{"compound": "rhombohedral CdNa2Se2O6", "space_group": "R-3m, rhombohedral", "method": "MACE-MPA-0 (machine-learned potential)", "volume [Å³ per atom]": 16}
{"compound": "monoclinic hafnium vanadium sulfide HfVS4", "space_group": "Pc, monoclinic", "method": "PBEsol", "remark": "doubtful: it includes the strain energy of another functional's geometry", "formation energy [eV per atom]": -1.2}
{"compound": "NaCl-type cerium antimonide", "system": "(001)-plane biaxial strain: +2%", "lab value": "unstrained CeSb (NaCl structure, Fm-3m): ordered moment = 2.06 μB (for Ce)", "method": "PBE", "mean Fermi velocity [10⁵ m/s]": 0.611, "largest spin moment on one atom [μB]": 0.721}
{"compound": "monoclinic yttrium gallium nitride YGa2N3", "space_group": "P21/m, monoclinic", "method": "HSE06", "calculated band gap [eV]": 2.2}
{"compound": "LiGaGe", "space_group": "P63mc", "system": "+1% biaxial strain in the (0001) plane", "method": "rSCAN", "calculated band gap [eV]": 0.0}
{"compound": "AlB3P4", "space_group": "P-43m", "system": "+1.5% uniaxial strain along [111]", "method": "PW91", "hole mass (harmonic mean over directions) [m_e]": 0.306}
{"compound": "monoclinic Pb7S6Se", "space_group": "C2/m, monoclinic", "system": "uniaxial strain ∥ [001]: -1%", "method": "PBE", "energy relative to the unstrained cell [meV/atom]": 0.463, "uniaxial stress, positive in tension [GPa]": -0.510}
{"compound": "monoclinic PbGe3Se4", "space_group": "Pm, monoclinic", "method": "optB88-vdW", "volume [Å³ per atom]": 27}
{"compound": "ZrNb2N3", "space_group": "Immm", "method": "LDA", "density of states within about 0.2 eV of the Fermi level [states/eV per atom]": 0.349}
{"compound": "cubic intermetallic TiNi2Zn", "space_group": "Fm-3m, cubic", "method": "LAK", "density of states within about 0.2 eV of the Fermi level [states/eV per atom]": 0.732, "mean Fermi velocity [10⁵ m/s]": 3.726}
{"compound": "tetragonal tungsten trioxide", "space_group": "P4/nmm, tetragonal", "system": "(001)-plane biaxial strain: +1.5%", "method": "LDA", "remark": "doubtful", "hole mass (harmonic mean over directions) [m_e]": 1.706}
{"compound": "LaRu2Ge2", "space_group": "I4/mmm", "method": "PBEsol", "density of states within about 0.2 eV of the Fermi level [states/eV per atom]": 0.462}
{"compound": "cubic BiFeSrBaO6", "space_group": "F-43m, cubic", "method": "PBEsol", "remark": "not the ground state; doubtful", "density of states within about 0.2 eV of the Fermi level [states/eV per atom]": 0.117, "spin polarisation near the Fermi level [%]": -79.96}
{"compound": "Zn3InGaO6", "space_group": "R3m", "method": "PBEsol", "remark": "doubtful: the differences between the cells may be largely numerical noise or rounding", "hole mass (harmonic mean over directions) [m_e]": 0.911}
{"compound": "cubic manganese platinum antimonide MnPtSb", "space_group": "F-43m, cubic", "lab value": "ordered moment = 4.02 μB (half-Heusler, for Mn, spin moment only, XMCD sum rules)", "method": "r²SCAN", "elastic constant C12 [GPa]": 101.3, "elastic constant C44 [GPa]": 45.21, "largest spin moment on one atom [μB]": 4.117, "Poisson's ratio (Hill average)": 0.361, "longitudinal speed of sound in a polycrystal [km/s]": 4.029, "transverse speed of sound in a polycrystal [km/s]": 1.879}
{"compound": "YSc5N6", "space_group": "P2/m", "method": "PBEsol", "lattice constant a [Å]": 5.565, "lattice constant b [Å]": 3.212, "lattice constant c [Å]": 7.864, "density [g/cm³]": 4.699, "mean distance to the nearest neighbour [Å]": 2.240, "β of the conventional cell [°]": 90.02}
{"compound": "orthorhombic intermetallic MnTa", "space_group": "Cmmm, orthorhombic", "method": "r²SCAN", "net magnetic moment [μB per atom]": 0.5}
{"compound": "Fe2AsCl", "system": "sheet", "method": "PBE", "density of states within about 0.2 eV of the Fermi level [states/eV per atom]": 0.455, "spin polarisation near the Fermi level [%]": 32.89, "largest spin moment on one atom [μB]": 2.254}
{"compound": "TiO2", "space_group": "Fm-3m", "system": "on the lattice of HfO2", "method": "PBE", "remark": "doubtful", "elastic constant C12 [GPa]": -9.95}
{"compound": "monoclinic cesium potassium manganese fluoride CsKMnF5", "space_group": "C2/m, monoclinic", "method": "PBE+U", "volume [Å³ per atom]": 18}
{"compound": "trigonal strontium cadmium zinc arsenide SrCdZnAs2", "space_group": "P3m1, trigonal", "method": "HSE06", "calculated band gap [eV]": 1.0}
{"compound": "tetragonal ordered CdS0.5Se0.5", "space_group": "P-4m2, tetragonal", "system": "(110)-plane biaxial strain: -1.5%", "method": "Stillinger-Weber (force field)", "volume [Å³ per atom]": 26}
{"compound": "MnPO3", "space_group": "C2/m", "method": "rev-vdW-DF2", "largest spin moment on one atom [μB]": 4.384}
{"compound": "trigonal intermetallic AgCuIn", "space_group": "P3m1, trigonal", "method": "MACE-MPA-0 (machine-learned potential)", "volume [Å³ per atom]": 18}